Simulation summary

compound & symmetry & theory & electronic DOS in a window of about ±0.4 eV centered on the Fermi energy [states/eV per atom] \\
\hline
V3AlC2 & P63/mmc & r²SCAN+rVV10 & 0.474 \\